Computed values

amorphous Si95Al5 oxynitride with 95% N by r2SCAN+rVV10 (remark: a learned potential made the glass) → density 3.051 g/cm³, Young's modulus 257 GPa, mean coordination of the cations 4.04, mean bond length 1.744 Å, formation energy -1.16 eV/atom
amorphous Al2O3/Y2O3-doped SiO2 (18.5 mol% Al2O3 and 4.9 mol% Y2O3) by r2SCAN (remark: a learned potential made the glass) → static dielectric constant 5.77
amorphous Sb5Se48Te47 by r2SCAN with HSE06's shift (remark: a learned potential made the glass) → refractive index at 1550 nm 4.239
amorphous La2O3/Al2O3-doped SiO2 (12.4 mol% La2O3 and 5.9 mol% Al2O3) by r2SCAN (remark: a learned potential made the glass) → static dielectric constant 7.95
amorphous Hf0.83W0.17O2.17 by r2SCAN with HSE06's shift (remark: a learned potential made the glass) → theoretical Tauc gap 4.23 eV, refractive index at 633 nm 2.054
amorphous Si0.56Sr0.28Ba0.16OxNy (N/(N+O) = 0.48) by r2SCAN+rVV10 (remark: a learned potential made the glass) → density 3.894 g/cm³, Young's modulus 76.9 GPa, mean coordination of the cations 5.18, mean bond length 2.276 Å, formation energy -2.21 eV/atom
amorphous Ge44Sb20Sn6S30 by r2SCAN with HSE06's shift (remark: a learned potential made the glass) → refractive index at 1550 nm 4.319
amorphous As5Sb35Se35Te25 by r2SCAN with HSE06's shift (remark: a learned potential made the glass; this method failed a lab check: Tauc gap, between like materials) → theoretical Tauc gap 0.980 eV
amorphous ZnO-GeO2-WO3 (23 mol% GeO2 and 19 mol% WO3, balance ZnO) by r2SCAN+rVV10 (remark: a learned potential made the glass) → density 5.664 g/cm³, Young's modulus 71.6 GPa, mean coordination of the cations 4.48, mean bond length 1.904 Å, formation energy -1.83 eV/atom
amorphous SiOxNy (N/(N+O) = 0.75) by r2SCAN (remark: a learned potential made the glass) → static dielectric constant 7.36
amorphous SiO2-Y2O3-Al2O3 (24.8 mol% Y2O3 and 13.1 mol% Al2O3, balance SiO2) by r2SCAN (remark: a learned potential made the glass) → formation energy -3.274 eV/atom
amorphous La60Ti40 oxide by r2SCAN with HSE06's shift (remark: a learned potential made the glass) → theoretical Tauc gap 4.53 eV, refractive index at 633 nm 2.139
amorphous Hf0.78Si0.17Al0.05O1.975 by r2SCAN+rVV10 (remark: a learned potential made the glass) → density 8.032 g/cm³, Young's modulus 139 GPa, mean coordination of the cations 5.82, mean bond length 2.034 Å, formation energy -3.56 eV/atom
amorphous C0.37H0.32Si0.31 (mass density 2.100 g cm⁻³) by r2SCAN+rVV10 (remark: a learned potential made the glass) → Young's modulus 139 GPa, mean bond length 1.891 Å, formation energy 0.00929 eV/atom, pressure -2.4 GPa
amorphous B2O3-ZnO-SiO2 (26.6 mol% B2O3 and 22.8 mol% SiO2, balance ZnO) by r2SCAN+rVV10 (remark: a learned potential made the glass) → density 3.475 g/cm³, Young's modulus 75.0 GPa, mean coordination of the cations 3.84, mean bond length 1.713 Å, formation energy -2.31 eV/atom
amorphous Ti0.91Si0.09O2 by r2SCAN+rVV10 (remark: a learned potential made the glass) → density 3.774 g/cm³, Young's modulus 127 GPa, mean coordination of the cations 5.50, mean bond length 1.915 Å, formation energy -3.25 eV/atom